| Compound | Space group | Method | Result |
|---|---|---|---|
| Y2OSe2 | C2/m | DFT-HSE06 | calculated least direct gap 3.02 eV |
| hydrogen sulfide (H2S) | Pbcm | r²SCAN+D4 | calculated least direct gap 4.95 eV |
| CrAlFeO4 | Imma | DFT-HSE06 | calculated least direct gap 2.99 eV |
| rubidium lithium molybdate (RbLiMoO4) | Cc | DFT-HSE06 | calculated least direct gap 6.16 eV; calculated band gap with spin-orbit coupling 6.13 eV |